First-principles data

r²SCAN predicts that a Cr_{i} center in Ti2N (P42/mnm) has a magnetic moment of Cr of 0 μB, a relaxation volume of 9.6 Å³, a shortest Cr-Ti distance of 1.94 Å and a shortest Cr-N distance of 2.16 Å. PBEsol on r2SCAN geometries gives vacancy-mediated migration of Cr in ZrB2 (P6/mmm) (substituting for Zr, as a complex with a vacant Zr site) a magnetic moment of Cr (at the transition state) of 0.66 μB. optB86b-vdW on r2SCAN geometries predicts that Cr migration by the vacancy mechanism in Ru2Al3 (I4/mmm) (on Al's site, paired with a vacancy of Al) has a magnetic moment of Cr (in the lowest state) of 0.68 μB. RPBE on r2SCAN geometries gives a Cr_{Zr} center in ZrSi2 (Cmcm) a magnetic moment of Cr of 2.45 μB.